| compound | functional | remark | spacing [Å] |
|---|---|---|---|
| Al3Sc(111)/KCl(001) | r²SCAN+rVV10 | - | 2.75 |
| NiAl(110)/Ta2O5(100) | r²SCAN+rVV10 | - | 1.93 |
| Ag(111)/LaGaO3(010) | r²SCAN+rVV10 | - | 1.72 |
| CoAl(110)/Bi2O3(010) | r²SCAN+rVV10 | the interface didn't stay intact | 1.15 |
| Al(001) on HfO2(100) (polar orthorhombic hafnia structure) | r²SCAN+rVV10 | - | 1.51 |
| CuPd(110) on BaSO4(001) (baryte structure) | r²SCAN+rVV10 | - | 2.05 |
| Bi(0001)/LaPO4(010) | r²SCAN+rVV10 | - | 2.41 |
| W(110)/B-ended MgB2(10−14) | r²SCAN+rVV10 | - | 1.34 |
| Ru(0001)/Sn-ended SrSnO3(010) | r²SCAN+rVV10 | - | 1.89 |
| Ag(111)/ZnF2(110) | r²SCAN+rVV10 | - | 2.09 |
| Pd(111)/β-silicon nitride-structured Si3N4(0001) | r²SCAN+rVV10 | - | 1.62 |
| Ni(111)/LaGaO3(120) | r²SCAN+rVV10 | the interface didn't stay intact | 1.33 |
| Ag(111)/Mg2SiO4(100) | r²SCAN+rVV10 | - | 2.31 |
| Sb(0001)/YF3(010) | r²SCAN+rVV10 | - | 2.81 |
| Rh(111)/Li2SiO3(100) | r²SCAN+rVV10 | - | 2.19 |
| Pb(111)/TiO2-ended BaTiO3(001) | r²SCAN+rVV10 | - | 2.73 |
| Pt(001)/LaInO3(100) | r²SCAN+rVV10 | - | 1.88 |
| Au(111)/TiSi-ended Ti5Si3(10−11) | r²SCAN+rVV10 | - | 1.26 |
| Pt(111) on TiO2-ended BaTiO3(001) (cubic perovskite structure) | r²SCAN+rVV10 | - | 2.24 |
| Cu(001)/BaO-ended BaSnO3(001) | r²SCAN+rVV10 | - | 2.48 |
| Os(0001) on Y2SiO5(−111) (X2 oxyorthosilicate structure) | r²SCAN+rVV10 | - | 2.13 |
| Pd(001)/Nb-ended Nb2AlC(0001) | r²SCAN+rVV10 | - | 2.13 |
| Cu(001)/Si2N2O(010) | r²SCAN+rVV10 | - | 1.71 |
| Co(0001)/LaScO3(100) | r²SCAN+rVV10 | - | 1.64 |